DFT results

Pb3SSe2 (space group P-3m1, no. 164) / MACE-MPA-0 (machine-learned potential) / Voigt–Reuss–Hill shear modulus 22.42 GPa / modulus of elasticity (Hill average) 57.72 GPa / c11 73.37 GPa / c12 26.48 GPa / c13 35.68 GPa / c33 64.81 GPa
GeN8Si5 (space group I-4, no. 82) / GFN1-xTB (tight binding) / m_e* 1.12 m_0